Simulation summary

Ti4V2Mo (R-3m) | r2SCAN meta-GGA | lightness in the CIE L*a*b* color space 77 | CIE a* 2 | b* (CIELAB color) 3 | C* 3
Mo2Ru3Ga (P4/mmm) | r2SCAN meta-GGA | lightness in the CIE L*a*b* color space 83 | CIE a* 0.00 | b* (CIELAB color) 2 | C* 2
CuS2 (R-3m) | r2SCAN meta-GGA | lightness in the CIE L*a*b* color space 68 | CIE a* 15 | b* (CIELAB color) 34 | C* 37
Zr2Pt9In (P4/mmm) | r2SCAN meta-GGA | lightness in the CIE L*a*b* color space 82 | CIE a* 0.00 | b* (CIELAB color) 0.00 | C* 0.00